Crystal & Symmetry & expt. & Functional & Result \\
\hline
Li$_2$HfPd$_2$Ag & P4/mmm & - & r2SCAN & crystal density 8.99 g/cc; cohesive energy of the solid 3.92 eV/atom; DOS at the Fermi level 0.265 per eV per atom \\
ScIn$_3$Ti$_2$Se$_{10}$ & C2/m & - & r2SCAN+rVV10 & crystal density 5.43 g/cc; ΔE vs. competing phases 81 meV per atom; cohesive energy of the solid 4.10 eV/atom \\
Bi$_4$SeS$_2$ & R-3m & - & r2SCAN+rVV10 & crystal density 7.97 g/cc; ΔE vs. competing phases 42 meV per atom; cohesive energy of the solid 3.00 eV/atom; DOS at the Fermi level 0.11 per eV per atom \\
Bi$_3$SbAs$_2$ & Cmc2$_1$ & - & r2SCAN & crystal density 7.83 g/cc; ΔE vs. competing phases 57 meV per atom; cohesive energy of the solid 2.48 eV/atom \\
Cu4Co3AlO8 & R-3m & - & r2SCAN+U & crystal density 6.16 g/cc; ΔE vs. competing phases 0 meV per atom \\
AuIrS$_2$ & R-3m & - & r2SCAN & crystal density 9.79 g/cc; ΔE vs. competing phases -48 meV per atom; cohesive energy of the solid 4.55 eV/atom \\
BaPrCuS3 & Cmcm & - & r2SCAN+rVV10 & crystal density 4.97 g/cc; ΔE vs. competing phases -52 meV per atom \\
ZnInPS & R3m & - & r2SCAN & crystal density 4.40 g/cc; ΔE vs. competing phases 67 meV per atom; cohesive energy of the solid 3.17 eV/atom \\
1T-tin disulfide & - & density = 4.5 g/cm³ (hexagonal), cohesive energy = 3.49 eV per atom (heats of formation) & r2SCAN & crystal density 4.14 g/cc; ΔE vs. competing phases -82 meV per atom; cohesive energy of the solid 3.55 eV/atom \\
Ca$_2$FeOsO$_6$ & Cm & - & r2SCAN+U & crystal density 6.13 g/cc \\
α-sodium metavanadate & - & density = 2.91 g/cm³ (α, monoclinic, single crystal, directly measured) & r2SCAN & crystal density 2.92 g/cc; ΔE vs. competing phases -45 meV per atom; cohesive energy of the solid 5.36 eV/atom \\
Tb$_2$Pd$_2$O$_7$ & Fd-3m & - & HSE06 & crystal density 8.23 g/cc; ΔE vs. competing phases -63 meV per atom \\
NiPtS2Br2 & P-3m1 & - & r2SCAN+rVV10 & crystal density 6.30 g/cc; ΔE vs. competing phases 7 meV per atom; cohesive energy of the solid 3.92 eV/atom \\
α-tungsten trioxide & P4/nmm & WO3 (P21/c): density = 7.16 g/cm³, cohesive energy = 2439.8 kJ/mol (standard enthalpy of atomisation at 298 K) & r2SCAN+rVV10 & crystal density 6.96 g/cc; ΔE vs. competing phases 18 meV per atom; cohesive energy of the solid 6.55 eV/atom \\
NaLuMg$_6$S$_8$ & Immm & - & HSE06 & crystal density 3.39 g/cc; ΔE vs. competing phases 40 meV per atom \\
ZnMnSnN$_3$ & C222 & - & r2SCAN & crystal density 6.15 g/cc; ΔE vs. competing phases 127 meV per atom; cohesive energy of the solid 3.83 eV/atom \\
Rb$_2$Zn$_3$Te$_4$ & Ibam & - & r2SCAN & crystal density 4.84 g/cc; ΔE vs. competing phases 2 meV per atom; cohesive energy of the solid 2.50 eV/atom \\
Cd(IO$_3$)$_2$ (cadmium iodate) & P2$_1$ & Cd(IO3)2 (phase not stated): density = 6.43 g/cm³ (298 K) & r2SCAN+rVV10 & crystal density 5.73 g/cc; ΔE vs. competing phases 14 meV per atom; cohesive energy of the solid 3.01 eV/atom \\
TmCuZnS3 & R3m & - & r2SCAN+rVV10 & crystal density 5.64 g/cc; ΔE vs. competing phases 8 meV per atom \\
LiMgScTeSe$_2$ & R3m & - & r2SCAN & crystal density 4.11 g/cc; ΔE vs. competing phases 46 meV per atom; cohesive energy of the solid 3.97 eV/atom \\
WRe$_2$C$_2$ & P6$_3$/mmc & - & r2SCAN & crystal density 17.40 g/cc; ΔE vs. competing phases 26 meV per atom; cohesive energy of the solid 7.75 eV/atom; DOS at the Fermi level 0.23 per eV per atom \\
LiCo$_4$GaO$_8$ & R-3m & - & r2SCAN+U & crystal density 5.72 g/cc; ΔE vs. competing phases 21 meV per atom \\
Cs$_3$Pt$_3$In$_5$ & P-6m2 & - & r2SCAN & crystal density 5.25 g/cc; cohesive energy of the solid 3.25 eV/atom; DOS at the Fermi level 0.251 per eV per atom \\
PbF$_4$ (lead tetrafluoride) & I4/mmm & density = 6.7 g/cm³ (tetragonal, 298 K) & optB86b-vdW & crystal density 6.27 g/cc; ΔE vs. competing phases 27 meV per atom \\